| formula | space group | system | functional | remark | result |
|---|---|---|---|---|---|
| MgVO3 | R-3, no. 148 | (10-17) facet | r²SCAN | - | surface energy per unit area 1.12 J/m² |
| Sr2Zn3As2O2 | I4/mmm, no. 139 | (105) facet | HSE06, as a correction to r²SCAN+rVV10 | - | ionization potential from the HSE06 hybrid functional 4.08 eV; electron affinity (EA) from the HSE06 hybrid functional 2.58 eV |
| GaTi4N3 | P6_3/mmc, no. 194 | (10-12) facet | r²SCAN | - | workfunction 3.33 eV |
| Li2Ni3Si3O10 | C2/c, no. 15 | - | r²SCAN+U | the magnetic order is undecided | largest local moment 1.71 Bohr magnetons; volume magnetization μ0M 0.13 T; energy of the lowest non-ferromagnetic order relative to the ferromagnetic state -3 meV per magnetic atom |
| SiSe | Pmna, no. 53 | - | HSE | - | calculated smallest direct band-gap energy Eg,dir 1.10 eV; calculated SOC-corrected band gap 1.09 eV |
| Ga2MoO6 | P4_2/mnm, no. 136 | - | r²SCANh | - | total magnetic moment per atom 0.00 μB per atom |
| Ti2VC3 | P-3m1 | (01-12) surface | r²SCAN | - | surface energy per unit area 1.54 J/m² |
| YPt3P | P4mm, no. 99 | - | r²SCAN | - | bulk modulus K 184 GPa |
| Na3AuGe4 | Pmmn, no. 59 | - | r²SCAN | - | total magnetic moment per atom 0.00 μB per atom |
| Y6Ir5 | Immm, no. 71 | - | r²SCAN | - | crystal density 10.05 g/cm^3; E_hull (compound itself excluded from the hull) 182 meV atom⁻¹; cohesive energy Ec 6.16 eV atom⁻¹; electronic DOS g(EF) 0.51 per eV per atom |
| AgCu2PTe4 | I-42m, no. 121 | (102) facet | r²SCAN | - | H adsorption energy (r2SCAN) -0.39 eV; Cl adsorption energy (r2SCAN) -0.38 eV; r2SCAN adsorption energy of H relative to that of Cl -0.01 eV |
| Ba2ZnTeO6 | Fm-3m, no. 225 | - | r²SCAN | - | total magnetic moment per atom 0.00 μB per atom |
| TiGeTe6 | C2/m, no. 12 | (001) facet | r²SCAN+rVV10 | - | surface energy per unit area 0.25 J/m² |
| Ti4VSi3 | I4/mcm, no. 140 | (321) facet | r²SCAN | - | workfunction 3.98 eV |
| Ba5(BO3)3(CN) | C222_1, no. 20 | - | r²SCAN | - | ΔEf -2.71 eV atom⁻¹ |
| Sc6Al2N | Fm-3m, no. 225 | - | r²SCAN | the magnetic order is undecided | largest local moment 0.06 Bohr magnetons; volume magnetization μ0M 0.06 T; abs(P(EF)) 2 %; energy of the lowest non-ferromagnetic order relative to the ferromagnetic state 1 meV per magnetic atom |